First-principles data

With HISS, we obtain for Ti3TaMn4 (Fmmm) (remark: doubtful: it includes the strain energy of another functional's geometry) an energy relative to the Pmmm order of -6.028 meV/atom.